First-principles data

| Crystal | Space group | Theory | Result | expt. |
|---|---|---|---|---|
| Rb2Li2PaS4 | #12 | r²SCAN+rVV10 | maximum local spin magnetic moment μ_spin within a sphere 0.93 μB | - |
| Nb12PtGa3 | Pmmm | r²SCAN | Fermi-level density of states g(E_F) in the presence of SOC 1.12 per eV per atom | - |
| Ba2ZnIn | #123 | r²SCAN | imaginary part of the dielectric constant due to interband transitions at 0.5 eV 99; imaginary part of the dielectric constant due to interband transitions at 0.75 eV 34; imaginary part of the dielectric constant due to interband transitions at 1 eV 24; imaginary part of the dielectric constant due to interband transitions at 1.25 eV 21; imaginary part of the dielectric constant due to interband transitions at 1.5 eV 15; imaginary part of the dielectric constant due to interband transitions at 2 eV 14 | - |
| K3CuO2 | P41212 | r²SCAN | electron occupation of the 3p subshell per potassium atom 5.9; occupied K 3p band centre relative to the VBM -13.93 eV; electron occupation of the 3d subshell per copper atom 9.5; occupied Cu 3d band centre relative to the VBM -1.71 eV; electron occupation of the 2p subshell per oxygen atom 5.3; occupied O 2p band centre relative to the VBM -2.09 eV | - |
| Mg2PtBi | P4/mmm | r²SCAN | calculated electronic band gap E_g with SOC included 0.00 eV | - |
| TaNb14In | #123 | r²SCAN | average partial charge on tantalum by Bader partitioning -0.12 e; average partial charge on niobium by Bader partitioning 0.06 e; average partial charge on indium by Bader partitioning -0.78 e | - |
| CsRb2TiCl6 | #59 | r²SCAN+U+rVV10 | Ti magnetic moment 0.83 μB | - |
| Co4Ni3 | #71 | r²SCAN | magnetisation μ_0M 1.50 T; spin polarization P at the Fermi energy -64 % | - |
| Sr4Ag3Au | #25 | r²SCAN | imaginary part of the dielectric constant due to interband transitions at 0.5 eV 23; imaginary part of the dielectric constant due to interband transitions at 0.75 eV 43; imaginary part of the dielectric constant due to interband transitions at 1 eV 25; imaginary part of the dielectric constant due to interband transitions at 1.25 eV 17; imaginary part of the dielectric constant due to interband transitions at 1.5 eV 12; imaginary part of the dielectric constant due to interband transitions at 2 eV 8.7 | - |
| Ag2SbTe2 | #6 | r²SCAN+rVV10 | volume per atom 28.5 Å³ per atom | - |
| Hf3Fe2Ga4 | C2/m | r²SCAN | electric field gradient V_zz at Fe 6.81 ×10²¹ V/m²; η of the EFG at Fe 0.30 | - |
| Sc3GeN | #221 | r²SCAN | imaginary part of the dielectric constant due to interband transitions at 3 eV 9.8; imaginary part of the dielectric constant due to interband transitions at 5 eV 11 | - |
| ZrZn2Ge | I4/mmm | r²SCAN | imaginary part of the dielectric constant due to interband transitions at 3 eV 19; imaginary part of the dielectric constant due to interband transitions at 5 eV 10 | - |
| Mg(IO3)Cl | #64 | r²SCAN+rVV10 | electric field gradient V_zz at Mg 0.86 ×10²¹ V/m²; η of the EFG at Mg 0.98; Mg NQCC (absolute value) 4.13 MHz; highest ν_NQR(Mg) 1.10 MHz; electric field gradient V_zz at I -58.4 ×10²¹ V/m²; η of the EFG at I 0.18 | - |
| VIr3In2 | #123 | r²SCAN | E_f -0.29 eV atom⁻¹ | - |
| TlAsS2O8 | R-3 | r²SCAN | basal-plane hole effective mass 3.0 mₑ; c-axis hole effective mass 1.4 mₑ | - |
| orthorhombic CaZrO3 | - | r²SCAN | hydrostatic pressure coefficient of the energy gap 13.4 meV/GPa; calculated dE_g/d ln V -2.18 eV; calculated slope of the minimum direct gap vs. ln(V/V_0) -2.18 eV; K 163 GPa | bulk modulus 154 GPa (GdFeO3-type perovskite, isothermal, from high-pressure compression) |
| MnCo2ZnN | #123 | r²SCAN | density of states at the Fermi level 0.53 per eV per atom | - |
| LaCu4Zn2 | I4/mmm | r²SCAN | density of states at the Fermi level 0.40 per eV per atom | - |
| Ba2Pd4Ge3As | #115 | r²SCAN | hyperbolic bandwidth 0.00 eV; avg. Im ε_inter for λ from 800 to 2500 nm 36 | - |
| Ge4Se9 | #29 | r²SCAN+rVV10 | Ge–Se nearest-neighbor distance 2.34 angstrom; minimum Se–Se interatomic distance 2.37 angstrom | - |
| CaFe2SnO6 | #146 | r²SCAN+U | Fe–O nearest-neighbor distance 1.94 angstrom; Sn–O nearest-neighbor distance 2.06 angstrom; Ca–O nearest-neighbor distance 2.26 angstrom | - |
| Cu2FeCl6 | #46 | r²SCAN+U+rVV10 | E_hull 89 meV atom⁻¹; density 3.05 g/cc | - |
| ZrTa2C2 | #71 | r²SCAN | bulk modulus B 218 GPa | - |